DFT results

yttrium nickel aluminum oxide (Y₂NiAlO₆) (No. 148), -1% biaxial strain in the (0001) plane; SevenNet-0 (machine-learned potential); strain energy 1.801 meV/atom; average in-plane stress (tensile positive) -2.660 GPa
rhombohedral Sb (R-3m), -0.5% biaxial strain in the (0001) plane; GGA-PBE; strain energy 0.427 meV/atom; average in-plane stress (tensile positive) -0.422 GPa
yttrium scandium gallium nitride (Y₆ScGaN₈) (No. 12), -1.5% uniaxial strain along [010]; GGA-PBEsol; strain energy 2.796 meV/atom; uniaxial stress (tension positive) -4.415 GPa
Ruddlesden-Popper distrontium titanate, +1.5% biaxial strain in the (100) plane, other dimensions held; PET-MAD-S 1.6+D3(BJ) (machine-learned potential); strain energy 6.034 meV/atom; average in-plane stress (tensile positive) 4.606 GPa